A neutral missing gallium atom (5-fold site) in CaNiGa₆ (P4/mmm) (periodic cell with 32 atoms) was studied in DFT (PBEsol), where its near-Fermi-level density of states (DOS, window half-width ≈ 0.4 eV) equals 0.321 states/eV per atom.

Within r2SCAN+rVV10, neutral antisite gallium on the indium sublattice (next to 1 In, 1 S and 2 Se) in ordered In₀.₇₅Ga₀.₂₅Se₀.₅S₀.₅ (Pm) (periodic cell with 32 atoms) is found to have a computed widest gap in the density of states around EF of 1.003 eV and a computed energy of the lowest unoccupied state relative to the highest occupied state of 1.003 eV.